| formula | symmetry | system | theory | remark | result |
|---|---|---|---|---|---|
| gallium(III) nitride | - | calcium replacing gallium complexed with phosphorus replacing nitrogen, lowest-energy configuration for each charge state | DD-r²SCAN | the pair may not be bound; not checked against measurements | ε(0/-) − Ev 1.35 eV; pressure coefficient of the (0/-1) charge transition level with respect to the valence band edge 0 meV/GPa; rate of change with pressure of EC − ET for the (0/-1) level 37 meV/GPa |
| diffusion of the N vacancy along the Σ5 (310)[001] symmetric tilt grain boundary in rock-salt TiN | - | - | RPBE | not checked against measurements | defect segregation energy, E_seg, from the TiN bulk to the boundary (negative for attraction) -0.30 eV |
| an extra N atom in amorphous Ru70Ta30 | - | in one cell, at the highest saddle of the easiest endless path, with nearby atoms Ru 1.99, Ru 2.07, Ru 2.07, Ta 2.09, Ta 2.09, Ta 2.66 Å away, without zero-point energy | RPBE on rescaled r²SCAN geometries | not checked against measurements; for H in metallic glasses such barriers are mostly above the measured ones; a learned potential made the glass | activation energy for permeation per atom relative to N2 gas 0.68 eV; Ea for diffusion 1.62 eV |
| reaction Ir(cod)(Cp)* → Ir(cyclo[CCH2CH2CHCHCH2CH2CH])(Cp)* + H* on Ir(111) precovered with 1.2 (Cp) per nm² | - | 1.61 nm² cell, cod: 1,5-cyclooctadiene | RPBE//rev-vdW-DF2 | any barrier to entering the layer is left out | apparent activation energy relative to the gas-phase reactant 1.60 eV |
| near-interfacial Si DB (three back bonds to C) with added S in a stack of SiO2 on {0001}-oriented 4H-SiC | - | 0.8 Å inside 4H-SiC from interface 1, SiO2/4H-SiC on the (0001) Si face | HISS | one site in one model; the site was built around H, so may be tight; a lower structure may be missing; the passivant also bonds to other atoms; not checked against measurements | S binding energy at fixed charge state q = -1 (free-atom reference, positive = bound) 4.22 eV; BE w.r.t. free S atom (positive = bound, midgap EF in 4H-SiC) 2.36 eV; S binding energy relative to the gas-phase atom (positive when bound, electron chemical potential at the 4H-SiC CBM) 4.22 eV |
| nitrogen interfacial diffusion at the coincidence-lattice interface of Rh(111) against Si3N4(0001) in its β phase | - | domain-matched at 25:3 surface unit cells, 30° twist, Si3N4 carrying strains of 2% and 2% | r²SCAN | this method missed its lab check; an idealized interface | ΔE_seg (reference: most stable solute site in bulk Rh, negative = segregation favored) -1.44 eV |
| germanium | Fd-3m | As on Ge's site at the Lomer edge dislocation, Burgers vector 1/2⟨110⟩, line along ⟨110⟩, glide plane (001), core structure: 5/7 ring, one defect per 16.1 Å of line | r²SCAN | this method missed its lab check in Si; the clean dislocation would itself be charged; the crystal between the cell's cores is strongly sheared | segregation energy to the dislocation for charge state +1, sign chosen so that positive means attraction 0.44 eV |
| t-phase ZrO2 (space group P42/nmc) | - | -2% biaxial strain relative to the polar phase's (011) plane, lowest-energy orientation for this phase | HSE06 on r²SCAN+rVV10 geometries | not checked against measurements | offset of the highest occupied level from that of the polar Pca2_1 film, aligned at the anions -0.17 eV; conduction-band-minimum shift from the polar Pca21 film's value, anion-aligned -0.10 eV |
| isolated Nb adatom at a close-packed step edge of Cu(100) | - | - | transition-state theory on r²SCAN+rVV10 | this method missed its lab check on barriers; the adatom is metastable, as it's lower once it enters or rearranges the surface; functionals disagree on its spin | hopping rate per path for step descent at 25 °C 2.5e-07 s⁻¹; hopping rate per path for step descent at 100 °C 0.0018 s⁻¹; hopping rate per path for step descent at 250 °C 44 s⁻¹; hopping rate per path for step descent at 400 °C 12000 s⁻¹ |
| N2H4* → NH2NH* + H* on Ru(10-15) at a DMPD precoverage of 1.2 nm⁻² | - | 1.69 nm² cell, dmpd: 2,4-dimethylpentadienyl | optB88-vdW//rev-vdW-DF2 | not checked against measurements | ΔEr (each adsorbed species calculated separately) -0.58 eV |
| H/Si(110) (H-capped everywhere but the reacting site) | - | band of the Si-Cl stretch of Cl bonded to Si (one mode per cell) at the reacting site after the step SnCl4(g) → SnCl3* + Cl* (at two bonded surface atoms (bare Si and bare Si)), simulation cell of 1.3 nm² | r²SCAN+rVV10 | the product may have lower forms | harmonic wavenumber 524 1/cm; harmonic freq. (deuterated, H → D) 524 1/cm |
| the reaction CH3* → CH2* + H* on Al/Co-terminated CoAl(110) precovered with 7.7 CH3 per nm² | - | 0.91 nm² cell | r²SCAN+rVV10//rev-vdW-DF2 | the same calculation in rev-vdW-DF2 missed its lab check on clean surfaces' barriers; the energy of spin polarization is rev-vdW-DF2's; the program warned about an electronic state; the slab's lower magnetic state isn't used | forward barrier Ea,fwd, referenced to the adsorbed reactant 0.36 eV |
| an N vacancy near the interface of SiO2 on the polar faces of GaN | - | 0.7 Å into the GaN from interface 2, the N face, (000-1), of GaN against SiO2, total charge +2, reaction: H in the N vacancy → the vacancy + H on a nearby anion | HSE06 + transition-state theory with a kT/h prefactor | one path at one site in one model; may include a change elsewhere in the stack; not checked against measurements | log10(kf/s⁻¹) with zero-point energy correction at 125 °C -4.9; log10(kf/s⁻¹) with zero-point energy correction at 400 °C 2.6; log10 of the ZPE-corrected reverse rate constant in s⁻¹ at 125 °C -10.0; log10 of the ZPE-corrected reverse rate constant in s⁻¹ at 400 °C -0.4 |
| corundum (aluminium oxide) | - | calcium replacing aluminum complexed with magnesium replacing aluminum, charge -1, spin 1/2, about C1 symmetry, nucleus: Al with 6 O at 1.85 to 1.98 Å, 2.8 Å from the atom with the most spin | r²SCAN on HSE06 geometries | the isotropic part lacks core polarization | ²⁷Al Fermi contact coupling A_iso -11.5 MHz; axial part b of the aluminum-27 hyperfine interaction (A∥ = A_iso + 2b) 0.66 MHz |
| AlN, layered hexagonal, buckling suppressed by constraint, Hf dopant on 6.25% and compensating V_cation on 2.08% of cation sites | - | film constrained in plane to the (0001) net of the wurtzite phase, equibiaxial strain -3%, alloy modeled by one Al44Hf3N48 SQS | r²SCAN | not checked against measurements | energy relative to the wz film 580.0 meV per formula unit |
| Ge DB with Ge_2O backbonding near the HfO2/Ge(001) interface | - | 0.4 Å into the Ge from interface 2, the lower (001) face of Ge against HfO2, total charge -1, reaction: Ge-H + H in a bond of the channel → bare Ge + H2 | r²SCAN + transition-state theory with a kT/h prefactor | one path at one site in one model; the bonds that change differ from those named; may include a change elsewhere in the stack; an end point may not be fully relaxed; the products have a lower arrangement; not checked against measurements | log10 of the ZPE-corrected reverse rate constant in s⁻¹ at 125 °C -2.0; log10 of the ZPE-corrected reverse rate constant in s⁻¹ at 400 °C 4.3 |
| Si-H bond cleavage of cluster SiH2(GeH3)-H (SiGe model) by HF2⁻(aq) with NH4⁺(aq) | - | associative mechanism, 3 additional explicit waters, preformed etchant complex at 1 mol/L | LC-ωPBE-D3(BJ)/SMD//B3LYP-D4 | this method missed its lab check | reactant-complex free energy at 25 °C, referenced to the free reactants 26.4 kJ/mol; ΔG(separated reactants → TS1) for Si-F formation with 2 H transfers at 25 °C 75.0 kJ/mol; ΔG(INT) vs. separated reactants (adduct, 25 °C) 67.3 kJ/mol; ΔG_TS2 (Si-H breaking + H transfer, T = 25 °C, relative to the free reactants) 79.6 kJ/mol; Gibbs free energy change from the separated reactants to the product complex at 25 °C -48.2 kJ/mol |
| GeO2 glass | - | one H2 molecule, lowest-energy site in one cell, centered 2.89 Å from the nearest atom of the pristine glass, shortest contact H–O 2.75 Å | r²SCAN on r²SCAN+rVV10 geometries | not checked against measurements; a learned potential made the glass | dissolution energy (referenced to the free gas, negative if favorable) -0.06 eV |
| CH3C(CH2)OH(ads) on W(110) | - | - | RPBE//rev-vdW-DF2 | the same calculation in rev-vdW-DF2 missed its lab check | Ead (negative = bound) -0.86 eV; ΔEf (vs. CH4(g), H2O(g), H2(g)) 2.86 eV |
| aluminium nitride | - | magnesium replacing aluminum complexed with zirconium replacing aluminum, charge +1, spin 1/2, about Cs symmetry, nucleus: Al with 4 N at 1.87 to 1.91 Å, 1.91 Å from the atom with the most spin | PBEsol on HSE06 geometries | - | quadrupole coupling constant CQ(²⁷Al) 4.35 MHz; site spin magnetisation (Voronoi-cell integration) 0.000 electrons |
| amorphous Ga-Zn-O with Ga:Zn = 5:1 | - | O atom (neighbours Ga at 1.85 Å (which has 4 O), Ga at 2.02 Å (4 O), Ga at 2.06 Å (5 O), Ga at 2.13 Å (6 O)), pristine structure from quench run 8 | r²SCAN | not checked against measurements; a learned potential made the glass | initial-state O 1s core-level binding energy shift relative to the O average in the defect-free film 0.58 eV |
| gaseous GaMe2(hfac) | - | name: (hexafluoroacetylacetonato)dimethylgallium | binary-encounter-Bethe (BEB) theory on G0W0 levels//ωB97X-D3(BJ) | not checked against measurements | total electron ionization cross section at 70 eV 25.9 Å²; total electron ionization cross section at 100 eV 26.8 Å²; total electron ionization cross section at 200 eV 23.4 Å²; total electron ionization cross section at 500 eV 15.1 Å²; total electron ionization cross section at 1000 eV 9.53 Å² |
| second transition state in the aqueous cleavage of the W-O bond of WO2(OH)-OWO2OH (a cluster model of WO3) by HO2⁻ (keeping its O-O bond) | - | 3 further explicit waters, etchant at 1 mol/L, a path on which the metal first binds the new group; at this point: W-O breaks | B3LYP-D4/C-PCM | - | internuclear distance of the scissile W–O bond to the leaving group 3.163 angstrom; unsigned wavenumber of the imaginary mode 49 1/cm |
| α-cristobalite SiO2(101) with 4.9 single silanols per nm² | - | band of the bend of OH bonded to In (mixed with the torsion of OH bonded to Si; the lower in wavenumber of 2 such; one mode per cell) at the reacting site after the step In-O-H* + HfCl4 → In-O-HfCl3* + HCl (earlier: InMe3 binds at O-H and loses Me as CH4, then H2O replaces the grafted group's Me with OH, releasing CH4 (twice)), 1.6 nm² cell | r²SCAN+rVV10 | such values missed their lab check in r2SCAN+rVV10; the product may have lower forms | harmonic wavenumber 763 1/cm; harmonic freq. (deuterated, H → D) 559 1/cm |
| zinc(II) oxide | - | antimony replacing zinc, μ_tot(q = +2) = 1 μB, μ_tot(q = +1) = 0 μB | DD-r²SCAN | one charge is never the lowest (negative U) | offset ΔQ of the potential energy curve minima for charge states +2 and +1 2.97 amu^½ Å; largest atomic displacement between the +2 and +1 charge states 0.21 angstrom |
| H_i in a-In-Ga-O (In:Ga = 1:1) | - | N = 180 atoms, sample 1, EF − E_CBM = 0, with respect to ½H2 | HISS | a learned potential made the glass; not checked against measurements; includes a lasting rearrangement of the glass | minimum E_form over sites (q = -1, hydroxyl next to 2 trapped electrons) -0.04 eV |
| Pt substituted at the W position in non-crystalline W64B20N16 | - | arithmetic mean over sites | r²SCAN | not checked against measurements; a learned potential made the glass | formation energy of the substitutional atom, bulk Pt and W references 0.20 eV |
| Hf0.5Zr0.5O2 (orthorhombic, (100) orientation) on SiO2 (amorphous) | - | Hf atom (bonded to 6 O at 2.02 to 2.34 Å; 2.1 Å from the defect's centre; 6.3 Å into the orthorhombic Hf0.5Zr0.5O2 from the interface) at an O vacancy (charge -2; 5.9 Å into the orthorhombic Hf0.5Zr0.5O2 from the interface) in a stack | r²SCAN ΔSCF on HSE06 geometries | atoms' shifts narrowly missed their lab check; one small model of the interface; the alloy is an ordered stand-in; the frozen core made Hf's shifts 21% too large in test molecules | Hf 4f core-level binding energy shift, referenced to the mean line inside orthorhombic Hf0.5Zr0.5O2 without the defect -1.09 eV |
| polar Pca2_1 Hf0.5Zr0.5O2(001) slab between the O faces of two IrO2(100) electrodes shorted together | - | 8 cation planes thick, ordered alloy, rutile IrO2 strained to fit the film, abrupt single-domain model, polarization counted from cubic fluorite, with 1 O removed for each outermost cation at its top interface, polarized away from the top interface, at the interface that the polarization points toward | r²SCAN+rVV10 | not checked against measurements; an electrode reconstructed; the film reconstructed here | areal number density of film O to electrode Ir contacts 7.6 per nm²; min. contact length (film O to electrode Ir) 1.91 angstrom; mean separation of film O and electrode Ir atoms in contact across the interface 2.03 angstrom; areal number density of film Hf to electrode O contacts 5.0 per nm²; min. contact length (film Hf to electrode O) 2.02 angstrom; mean separation of film Hf and electrode O atoms in contact across the interface 2.11 angstrom |
| hexagonal lanthanum(III) oxide | P-3m1 | antimony replacing lanthanum, μ_tot(q = +1) = 1 μB, μ_tot(q = 0) = 0 μB | DD-r²SCAN | one charge is never the lowest (negative U) | ε(+/0) − Ev 2.35 eV; Ec − ε(+/0) 3.68 eV |
| interstitial O atom in the vicinity of the a-HfO2/a-InGa3Zn2O8 interface | - | 0.1 Å into amorphous HfO2 from interface 2, bonded to 1 Hf + 2 O at charge +2 and to 2 Hf + 1 In at charge -2 | TASK | one site in one model; the glass itself may hold the carrier; not converged with the cell's size; the same calculation in HSE06 missed its lab check | Et − Ev (0/-2), a-InGa3Zn2O8 0.87 eV |
| CuAu-I ordered In0.5Ga0.5As | P-4m2 | zinc replacing gallium complexed with the arsenic vacancy, In and Ga in alternate (001) planes (the real alloy is mostly random), charge +2, atom: In with 3 As at 2.57 to 2.58 Å, 3.1 Å from the defect | r²SCAN ΔSCF | such values missed their lab check, which had only other elements; one k-point can split like atoms by about 0.3 eV; less sure, as charge may have moved towards the hole | In 3d XPS chemical shift relative to the defect-free host 0.98 eV; screening contribution to the In 3d binding-energy shift with respect to the pristine crystal -0.02 eV |